DFT results

[r2SCAN] orthorhombic Sc2RhPtAl4 (Amm2): colour CIELAB (L*) = 77, colour CIELAB (a*) = 2, colour CIELAB (b*) = 5, colour CIELAB (C*) = 5
[r2SCAN] SrMg2PtGe (I4mm): interband ε2 (3 eV) = 11, interband ε2 (5 eV) = 4.5
[r2SCAN] hexagonal Cs2Mo3O9(TeO3) (P63): mean Bader charge (Cs) = 0.92 e, mean Bader charge (Mo) = 2.83 e, mean Bader charge (Te) = 2.41 e, mean Bader charge (O) = -1.06 e
[r2SCAN] tetragonal Ca2NiPd4Ge3 (P-4m2): resistivity times mean free path along worst axis = 28.4 ×10⁻¹⁶ Ω m²
[r2SCAN] tetragonal Sc5ZrPd4 (P4/mmm): electrons per atom (filled shells, Sc 3d) = 1.7, band centre from the Fermi level (filled shells, Sc 3d) = -2.09 eV, electrons per atom (filled shells, Zr 4d) = 3.3, band centre from the Fermi level (filled shells, Zr 4d) = -1.00 eV, electrons per atom (filled shells, Pd 4d) = 9.3, band centre from the Fermi level (filled shells, Pd 4d) = -3.70 eV
[r2SCAN] tetragonal Zr2CrNiIr2Al2 (P-4m2): interband ε2 (0.5 eV) = 6.8, interband ε2 (0.75 eV) = 12, interband ε2 (1 eV) = 16, interband ε2 (1.25 eV) = 18, interband ε2 (1.5 eV) = 22, interband ε2 (2 eV) = 21
[r2SCAN+rVV10] rhombohedral Zr3SbSe8 (R-3m): width of hyperbolic range = 0.16 eV, mean interband ε2 from 800 to 2500 nm = 3.0
[r2SCAN] tetragonal LaPd2Sb2 (I4/mmm): states at the Fermi level = 0.31 per eV per atom